First-principles data

HSE06 gives the fluorine–lanthanum complex (F_{i}–La_{Zr}) in m-ZrO2 (remark: the host may rearrange around La_Zr–F_i(0)) a transition level (0/2-) above Ev of 1.98 eV and a transition level (0/2-) below Ec of 3.22 eV. HSE06 gives the rhenium–oxygen complex (Re_{W}–O_{S}) in tungstenite (WS2) (P63/mmc, #194) (remark: the donor level of Re_W is probably too deep) a pairing energy (p-type limit, EF = Ev, isolated defects minus complex) of -0.25 eV, a pairing energy (EF = Ev + Eg/2, isolated defects minus complex) of -0.25 eV, a pairing energy (n-type limit, EF = Ec, isolated defects minus complex) of -0.19 eV and a pairing energy (neutral defects, isolated defects minus complex) of -0.16 eV. r2SCAN predicts that the (100) surface of Zn4B6O12Se (I-43m) (ending in half a plane of B over 2 Zn) has an E − E_VBM of occupied surface states of 1.46 eV, an energy of the lowest unoccupied surface state below the CBM of 0.12 eV and an isotropic part of the surface stress tensor (positive for tension) of -1.4 N/m. r2SCAN gives a hexagonal Laves phase Co2Mg(10-11) slab (outermost layer Co, subsurface MgCo) a work function of 3.74 eV. r2SCAN gives the (100) surface of HfO2 (P42/nmc) (ending in HfO2 over HfO2) an E − E_VBM of occupied surface states of 0.18 eV, an energy of the lowest unoccupied surface state below the CBM of 0.82 eV and an isotropic part of the surface stress tensor (positive for tension) of 3.0 N/m. r2SCAN predicts that the (021) surface of Ca2(C2O4)Cl2·2H2O (C2/m) (ending in O2Cl over C) has an E − E_VBM of occupied surface states of 0.38 eV and an isotropic part of the surface stress tensor (positive for tension) of 0.4 N/m. r²SCAN with HSE06 band edges gives a hydrogen interstitial defect in perovskite GaYO3 a transition level (+/-) above Ev of 4.72 eV and a transition level (+/-) below Ec of 1.10 eV. HSE06 predicts that aluminum on the beryllium site in tetragonal K2Na4Be2O5 (potassium sodium beryllium oxide) (P42/mnm, #136) has a donor level (+/0) above Ev of 3.07 eV and a donor level (+/0) below Ec of 1.07 eV. HSE06 predicts that niobium on the titanium site in rutile TiO2 (remark: sensitive to the host's soft mode) has a donor level (+/0) above Ev of 3.16 eV and a donor level (+/0) below Ec of 0.22 eV. In the lab, TiO2 (phase not stated) shows a defect level below the conduction band of 0.2 eV (for Nb, donor, impurity ionisation energy) and a defect level below the conduction band of 0.05 eV (for Nb, donor, approximate ionization energy). HSE06 gives a chalcopyrite GaAgSe2(110) slab (outermost layer Se, subsurface AgGa, from the bulk band edges) an ionisation energy of 6.01 eV. r2SCAN predicts that the (101) surface plane of orthorhombic Co2C (cobalt carbide) (Pnnm, #58) (outermost layer Co, subsurface C) has a work function of 4.71 eV. r²SCAN+rVV10 with HSE06 band edges gives Te vacancy in MgZnTe2 (I-42d) (remark: further charges may be stable) a number of unpaired electrons in the +2 charge state of 0.00, a number of unpaired electrons in the 0 charge state of 0.00, a number of unpaired electrons in the -1 charge state of 1 and a number of unpaired electrons in the -2 charge state of 0.00. r²SCAN+rVV10 predicts that the (130) surface plane of orthorhombic BaPdS2 (barium palladium sulfide) (Cmcm, #63) (outermost layer S, subsurface BaS) has a displacement of surface sulfur atoms away from the middle of the slab of -0.10 angstrom. HSE06 gives diffusion of interstitial lanthanum in garnet Al5Y3O12 (Ia-3d, #230) (3+ charge state) (remark: r2SCAN's barrier changed by -0.34 eV from the smaller supercell to the larger, so it may not be converged in the cell's size; In r2SCAN a form with the displaced host atom further from the guest, or the host further rearranged, lies up to 0.4 eV below the lowest compact form) a three-dimensional migration energy of 1.76 eV. r²SCAN+rVV10 with HSE06 band edges gives fluorine on the tellurium site in tetragonal ordered CuGa0.5Al0.5Te2 (I-4, #82) a number of unpaired electrons in the +1 charge state of 0.00, a number of unpaired electrons in the 0 charge state of 1 and a number of unpaired electrons in the -1 charge state of 0.00. r2SCAN predicts that orthorhombic CaPdAs (calcium palladium arsenide) (Pnma, #62) has a Pd–As nearest-neighbor distance of 2.40 angstrom and a Ca–As nearest-neighbor distance of 3.01 angstrom.